Calculated properties

| Compound | Case | Theory | Remark | E_mix (reference: InSe and GaSe sheets of the same type) [meV per atom] |
|---|---|---|---|---|
| GaIn5Se6 | nanosheet | DFT-PBEsol | doubtful: the cell and its end members may not have kept one structure | 6.157 |